1. trigonal Al₃Ga₄InSe₈ (P3m1, trigonal), Ge-on-Al substitution (site 1 of 3), 1 of 12 replaced: rVV10 (remark: doubtful: the moment doesn't fit the electron count, so bands are partly filled on this k-mesh) net spin magnetisation per cell 0.556 Bohr magnetons, highest spin magnetic moment among all atomic sites 0.095 Bohr magnetons
2. trigonal Ba₃Cu₂Mg₂Sb₄ (P3̄m1, trigonal), neutral Ba vacancy (9-fold site), 44-atom simulation cell: r2SCAN+D3(BJ) (remark: doubtful: the moment doesn't fit the electron count, so bands are partly filled on this k-mesh) net spin magnetisation per cell 0.651 Bohr magnetons, highest spin magnetic moment among all atomic sites 0.038 Bohr magnetons
3. trigonal Al₅Ga₃N₇P (P3m1, trigonal), Si-on-Al substitution (site 2 of 5), 1 of 15 replaced: r²SCAN (remark: doubtful) net spin magnetisation per cell 0.914 Bohr magnetons
4. cubic Mg₄N₁₂P₆S (I4̄3m, cubic), Ag-on-Mg substitution, with 25% silver: r2SCAN+D3(BJ)-ATM net spin magnetisation per cell 0.998 Bohr magnetons, highest spin magnetic moment among all atomic sites 0.275 Bohr magnetons
5. Rb2Ag2HfS4 (C222), Nb substituting for Hf, 1 in 4: optB88-vdW (remark: doubtful: the moment doesn't fit the electron count, so bands are partly filled on this k-mesh) net spin magnetisation per cell 0.784 Bohr magnetons, highest spin magnetic moment among all atomic sites 0.530 Bohr magnetons
6. zinc-blende HgSe, Co-on-Hg substitution, with 3.7% cobalt: HSE06 net spin magnetisation per cell 1 Bohr magnetons, highest spin magnetic moment among all atomic sites 2.503 Bohr magnetons
7. monoclinic Al₆As₅P (C2, monoclinic), neutral As vacancy (site 3 of 3), 48-atom simulation cell: revTPSS net spin magnetisation per cell 1 Bohr magnetons, highest spin magnetic moment among all atomic sites 0.052 Bohr magnetons
8. hexagonal GaInO₃ (P6₃/mmc, hexagonal), Re-on-Ga substitution, 1 of 6 replaced: MVS (remark: doubtful: the moment doesn't fit the electron count, so bands are partly filled on this k-mesh) net spin magnetisation per cell 3.538 Bohr magnetons, highest spin magnetic moment among all atomic sites 2.639 Bohr magnetons
9. rhombohedral Cs₂K₂Sb₂Zn (R3̄m, rhombohedral), neutral Sb vacancy, 28-atom simulation cell: TASK net spin magnetisation per cell 1 Bohr magnetons, highest spin magnetic moment among all atomic sites 0.012 Bohr magnetons
10. rhombohedral H₆K₂O₆Pb (R3̄, rhombohedral), P-on-O substitution, 1 of 24 replaced: PBEsol net spin magnetisation per cell 1 Bohr magnetons
11. β-GaSe (P6₃/mmc, hexagonal), Rh-on-Se substitution, 1 of 16 replaced: RS-DDH (remark: doubtful) net spin magnetisation per cell 0.500 Bohr magnetons, highest spin magnetic moment among all atomic sites 0.089 Bohr magnetons
12. monoclinic Ba₂O₄Si (P2₁/m, monoclinic), B-on-Si substitution, 1 of 8 replaced: r²SCAN net spin magnetisation per cell 1 Bohr magnetons, highest spin magnetic moment among all atomic sites 0.472 Bohr magnetons